Task: estimate the HISS result for O vacancy in the vicinity of the a-HfO2/a-La2O3 interface (a-La2O3, 5.7 Å from interface 1, 4-La-bonded site, E_F at a-La2O3 VBM, chemical potential from the O2 molecule) (remark: one site in one model; the defect moves or rebonds away from this site; not converged with the cell's size; a lower structure may be missing; not checked against measurements).
Answer: formation energy of the defect with charge q = +2 -2.82 eV

Q: What does DFT (r2SCAN) give for interstitial Ta in beta-Si3N4 [P63/m] (net spin 2 μB at charge +1 and 1 μB at charge 0) (remark: such barriers missed their lab check, and real ones can be far lower)?
A: The classical electron-capture energy barrier from the crossing of the configuration-coordinate curves, initial charge +1 is 0.99 eV, the ΔE_b for e⁻ capture (Marcus), initial charge state +1 is 0.71 eV and the Marcus activation energy for hole capture by the defect in charge state 0 is 2.30 eV.

Task: estimate the rev-vdW-DF2 result for the reaction SiI3N(C(CH3)(NCH3))(CH3)* → Me-amd* + SiI3* on Ni/Si-terminated NiSi(010) (axes b < a < c) (Me-amd: N,N'-dimethylacetamidinate) (remark: this method missed its lab check; the path may rise further; only an estimate, as no saddle converged; further bonds break past the saddle).
Answer: TS energy vs. gas-phase reactant -1.53 eV

Q: What does hybrid DFT (HSE06) give for a C vacancy near the interface of Al2O3 on 4H-SiC(0001) (4.0 Å into the 4H-SiC from interface 1, the Si face, (0001), of 4H-SiC against Al2O3, at a site bonded to 4 Si) (remark: one site in one model; this method missed its lab check)?
A: The E(-1/-2) − E_V in terms of the 4H-SiC valence band edge is 2.81 eV, the thermodynamic charge-transition level ε(-1/-2) below the conduction-band minimum of 4H-SiC is 0.32 eV, the (-1/-2) charge transition level above the a-Al2O3 VBM is 4.34 eV and the trap level (-1/-2) below E_C of a-Al2O3 is 1.09 eV.

Task: estimate the r²SCAN ΔSCF on r²SCAN+rVV10 geometries result for an N atom (bonded to 2 C and Hf, and to Ru of the surface) of intact adsorbed HfCp(NMe2)3 on Ru(0001), with a quarter layer of O in hcp hollows (2×2) (coverage 0.99 per nm²) (remark: not checked against measurements).
Answer: core-level N 1s binding-energy shift (relative to N bonded to 2 C and Hf in gaseous HfCp(NMe2)3, a mean over 3 such atoms, after adding the adsorbate-free surface's work function) 0.35 eV, initial-state part of the N 1s shift (relative to N bonded to 2 C and Hf in gaseous HfCp(NMe2)3, a mean over 3 such atoms, after adding the adsorbate-free surface's work function) 2.73 eV and final-state (screening) part of the N 1s shift (relative to N bonded to 2 C and Hf in gaseous HfCp(NMe2)3, a mean over 3 such atoms, after adding the adsorbate-free surface's work function) -2.38 eV

Q: What does PBEsol on r²SCAN geometries give for Ta dissolved in hexagonal palladium silicide [P-62m] (rich limits from the elemental reference phases or the onset of spontaneous vacancy formation, neglecting secondary compound phases) (remark: the same calculation in r2SCAN missed its lab check)?
A: The Pd-rich equilibrium activation enthalpy of diffusion via V_Pd, with its most stable site as the zero of energy is 4.85 eV and the activation energy for Pd-vacancy-mediated diffusion at equilibrium under Si-rich conditions, referenced to the most stable site is 2.19 eV.

Q: What does hybrid DFT (HSE06) give for Se on Si's site next to interstitial Ni in diamond cubic Si [Fd-3m] (charge +1, spin 1/2, about Cs symmetry, nucleus: Si with 3 Si at 2.33 to 2.35 Å and 1 Se at 2.46 Å, 4.14 Å from the atom with the most spin) (remark: probably depends on the cell's size; the isotropic part lacks core polarization)?
A: The Fermi-contact hyperfine coupling a for silicon-29 is -18.2 MHz and the A_dip(²⁹Si) (A∥ = A_iso + 2A_dip) is -11.0 MHz.

Q: What does ωB97M-V without VV10//ωB97X-D3(BJ) give for gaseous Fe(CO)3(PF3) (name: tricarbonyl(trifluorophosphine)iron) (remark: not checked against measurements; a ground state's spin is unsure)?
A: The mean static electronic polarisability is 15.4 Å3.

Q: What does DFT (r2SCAN) give for the Mg_{Hf}-Si_{Hf} complex in ordered Hf0.5Zr0.5O2 [Pc] (polar orthorhombic phase, Hf and Zr in alternate (001) planes, charge -2, C1 symmetry, local vibrational mode: the highest of 3, mainly a stretch of O-Si) (remark: its lab check passed, but had no case like this)?
A: The harmonic vibrational frequency is 1001 cm-1, the harmonic wavenumber for ²⁸Si → ³⁰Si isotopic substitution at the Si atom of the defect is 987 cm-1 and the ¹⁸O-labelled mode wavenumber in the harmonic approximation (label replacing one ¹⁶O at 1.60 Å from the Si of the defect) is 975 cm-1.

Q: What does ωB97M-V//ωB97X-D3(BJ) give for the product complex of the gas-phase abstraction Ru(EtCp)2 + F → Ru(cyclo[C(CH2CH2)CHCHCHCH])(EtCp) + HF (spin multiplicity 2) (remark: not checked against measurements)?
A: The enthalpy change from the free reactants at 298 K is -170.7 kJ mol⁻¹.

Task: estimate the DFT (r2SCAN) result for an O atom (bonded to 2 Ga and 1 Zn at 1.81 to 1.94 Å) in a-GaZnO (Ga:Zn = 1:1) (non-defective cell, melt-quench realization 8) (remark: such values missed their lab check; a learned potential made the glass).
Answer: ¹⁷O quadrupole coupling C_Q (eQV_zz/h) 4.29 MHz and EFG asymmetry parameter η 0.46

Q: What does DFT (r2SCAN) give for densified a-SiO2 with one extra Ni atom (charge state +3, ground-state site in each structural model, averaged over models) (remark: this method missed its lab check; the glass is a bond-switching model; charge or spin leaves the guest in some cells; an electronic state is unsure)?
A: The minimum interatomic distance to Ni is 1.98 Å.

Q: What does hybrid DFT (HSE06) give for a Ga vacancy with 2 extra H atoms near the Al2O3/GaN(0001) interface (0.8 Å deep in GaN, interface 1, Ga-face (0001) GaN/Al2O3) (remark: one site in one model; a metastable level; this method missed its lab check)?
A: The ε(0/-1) − E_VBM, GaN is 0.99 eV.

Task: estimate the HSE06-D3//r²SCAN+rVV10 result for SiH3(NiPr2) adsorbed on α-cristobalite SiO2(101) with 4.9 F per nm² (coverage 0.61 per nm², intact) (remark: not checked against measurements).
Answer: electronic adsorption energy ΔE_ads, exothermic negative -0.53 eV

Task: estimate the hybrid DFT (HSE06) result for interstitial H in amorphous Ga2O3 (Fermi level at the conduction band minimum, against ½H2) (remark: a learned potential made the glass; the activation energy is too high, to judge by measurements).
Answer: standard deviation over samples of the lowest formation energy plus long-range migration barrier, charge +1 0.13 eV

Q: What does r²SCAN with HSE06 band edges give for Re_{Hf} in baddeleyite-type hafnium oxide (remark: spin-orbit coupling matters here, and is left out; less sure for a partly filled d or f shell; the host's gap may be too narrow)?
A: The E(−1/−4) - E_VBM is 4.83 eV and the E_CBM - E(−1/−4) is 0.85 eV.

Q: What does HSE06 on r²SCAN geometries give for an O atom (bonded to 1 In and 3 Zn; 2.91 Å from the defect) at interstitial H (charge -1; as H on metal; nearest metals Zn at 1.8 Å, In at 1.9 Å, In at 2.3 Å, Zn at 2.8 Å and Zn at 3.2 Å) in a-InZnO (In:Zn = 1:2) (remark: such values missed their lab check; a learned potential made the glass; usually not the lowest form at this charge; includes a lasting rearrangement of the glass)?
A: The ¹⁷O quadrupole coupling C_Q (eQV_zz/h) is -1.46 MHz.

Task: estimate the HISS result for Co_{Y} in cubic yttrium oxide [Ia-3] (Y sublattice position coordinated by 6 O atoms, mean separation 2.28 Å, total spin magnetization 6 μB (charge state +2), 5 μB (charge state +1), metastable state of the +1 defect) (remark: the same atoms are lower as another defect; the spin is unsure; a lower electronic state was found; such values missed their lab check).
Answer: luminescence band width at 0 K for capture of an electron by the defect with charge +2 0.57 eV

Task: estimate the r²SCAN on r²SCAN+rVV10 geometries result for a Cl atom (bonded to 3 Pt of the surface; one of 2 alike) of the adsorbed product of the step TiCl3* → TiCl2* + Cl* (earlier: TiCl4 dissociates at its bond to Cl) on adsorbate-free Pt(111) (areal coverage of 0.94 per square nanometer) (remark: the program warned about the relaxation's electronic state; the product may have lower forms).
Answer: Bader charge on Cl in the ground state -0.30 e, Q_Bader of Cl (final state, incl. core-hole charge) 0.04 e and gain in QTAIM electron population of the adsorbate due to the core hole (exaggerates the charge transfer) 0.70

Task: estimate the ωB97M-V//ωB97X-D3(BJ) result for gaseous RhO(Me-amd)(CO)2 (Me-amd: N,N'-dimethylacetamidinate) (remark: a species has a lower, rearranged form).
Answer: spin multiplicity of the ground state 1

Q: What does LC-ωPBE-D3(BJ)/SMD//B3LYP-D4 give for NH3-promoted Si–N hydrolysis of the silicon nitride model cluster Si(NH2)(OH)2-N(SiH3)2 in water (explicit solvation by 3 further H2O, 1 mol dm⁻³ etchant, by an associative mechanism) (remark: this method missed its lab check; the change with temperature is unreliable; ωB97M-V's Si-N barriers are far below those from measured etch rates)?
A: The log10 of the Eyring rate constant per bond (s⁻¹) at 80 °C and 1 M etchant is 1.8.

Q: What does RPBE//rev-vdW-DF2 give for the reaction CH* → C* + H* on Rh(211) precovered with 5.6 C per nm² (1.07 nm² cell) (remark: the layer rearranges into a lower form than its reference; the layer has a lower arrangement that the search missed; the surface itself rearranges; counts from the reactant's rearranged layer)?
A: The activation energy (E_a) relative to the adsorbed reactant state is 1.20 eV and the reverse barrier height, E_b,rev, from products at infinite separation on the surface is 0.66 eV.

Task: estimate the PBEsol on HSE06 geometries result for Rh_{Mg} in cubic magnesium oxide [Fm-3m] (charge 0, spin 1/2, about D4h symmetry, nucleus: Mg with 6 O at 2.09 to 2.10 Å, 4.22 Å from the atom with the most spin, mean of 4 alike) (remark: the isotropic part lacks core polarization).
Answer: ²⁵Mg Fermi contact term a_iso -0.94 MHz and axial component b of the ²⁵Mg hyperfine tensor (A_∥ = A_iso + 2b) -0.10 MHz

Task: estimate the LC-ωPBE-D3(BJ)/SMD//B3LYP-D4 result for Ge-O bond breaking by HF(aq) plus H3O⁺(aq) in SiGe modeled as a Ge(SiH3)3-OH cluster (associative route in 1 M pre-associated etchant with 3 extra explicit solvent waters) (remark: this method missed its lab check; in ωB97M-V/SMD it lies below a neighboring minimum, so is no barrier from that side).
Answer: Gibbs free energy of the second transition state (H transfer) relative to the separated reactants at 25 °C 9.7 kJ mol⁻¹

Q: What does r²SCAN ΔSCF on r²SCAN+rVV10 geometries give for a C atom (bonded to 3 H and Al; one of 2 alike) of intact adsorbed AlMe2Cl on hydroxylated anatase TiO2(001) at a terminal OH coverage of 4.7 nm⁻² (areal coverage of 0.78 per square nanometer) (remark: its lab check passed, but had no case like this; the real surface's full reconstruction is left out; at best metastable, as a reacted form is lower)?
A: The C 1s BE (vs. E_vac of the adsorbate-free surface, one-point calibration to experiment) is 288.35 eV.

Q: What does PBEsol on HSE06 geometries give for Ir on Al's site in wurtzite AlN [P63mc] (charge +1, spin 1/2, about C1 symmetry, nucleus: N with 3 Al at 1.87 to 1.92 Å and 1 Ir at 1.97 Å, 1.97 Å from the atom with the most spin) (remark: the sign means little, as η is near 1)?
A: The e²Qq/h (¹⁴N) is 1.64 MHz.

Q: What does r²SCAN with HSE06 band edges give for Pb on Mg's site in MgZnO2 [Pmc21] (an ordered alloy) (remark: such peaks were too low in GaN)?
A: The emission maximum assuming radiative hole capture by a center of charge 0 is 1.08 eV.

Task: estimate the DFT (r2SCAN) result for an O atom (bonded to 2 In and 1 Ga at 1.78 to 2.14 Å) in a-InGaO (In:Ga = 2:1) (non-defective cell, melt-quench realization 8) (remark: such values missed their lab check; a learned potential made the glass).
Answer: ¹⁷O quadrupole coupling C_Q (eQV_zz/h) 5.27 MHz and EFG asymmetry parameter η 0.32

Task: estimate the HSE06 on r²SCAN geometries result for Al-doped MgZnO2 (Pmc2₁), 12.5% Al_Mg, 2.6×10²¹ cm⁻³ (ordered-alloy model without spin-orbit coupling, periodic arrangement of neutral dopant atoms, undoped bulk r2SCAN cell dimensions) (remark: not checked against measurements).
Answer: Fermi level relative to the conduction band minimum in the rigid-band model of the undoped host with the same number of electrons 1.589 eV and density of states at E_F with the host bands unperturbed and E_F shifted to give the same electron concentration 3.3e+21 per eV per cm³

Q: What does DFT (r2SCAN) give for an O atom (bonded to 3 In and 1 Ga at 1.99 to 2.18 Å) in a-In–Ga–Zn–O with cation ratio In:Ga:Zn = 2:3:1 (non-defective cell, melt-quench realization 5) (remark: such values missed their lab check; a learned potential made the glass)?
A: The ¹⁷O quadrupole coupling C_Q (eQV_zz/h) is 0.89 MHz and the EFG asymmetry parameter η is 0.15.

Task: estimate the PBEsol ΔSCF on HSE06 geometries result for an O atom (bonded to 3 Si at 1.75 to 1.76 Å; 4.2 Å from the defect's centre; 3.1 Å into the amorphous SiO2 from the interface at the Si face (0001) of 4H-SiC) at an O vacancy (charge +1; spin moment 1 μB; 5.4 Å into the amorphous SiO2 from the interface at the C face (000-1) of 4H-SiC) in a stack of nitrided SiO2 on the polar faces of 4H-SiC (remark: atoms' shifts narrowly missed their lab check; one small model of the interface; the mean of any spin-split line; the carrier is trapped on other atoms nearby; not converged with the cell's size).
Answer: O 1s chemical shift relative to the same atom in the absence of the defect 2.53 eV

Q: What does DFT (r2SCAN) give for F-43m BAs containing 5.7×10²⁰ cm⁻³ of Cd_B defects (1.56% of B sites) (neutral dopants in a periodic supercell, undoped r2SCAN lattice parameters, without SOC) (remark: not checked against measurements; its carriers are neither clearly free nor bound)?
A: The ΔE_C on doping (host-core aligned) is 0.032 eV, the Bloch character retained by the conduction band edge is 97 % and the fraction of the conduction band edge state on cadmium is 0.9 %.